Q: What does HSE06 give for the (100) Ga4Ba surface (I4/mmm) (t_film = 6.8 Å) (remark: doubtful)?
A: The WF is 3.70 eV.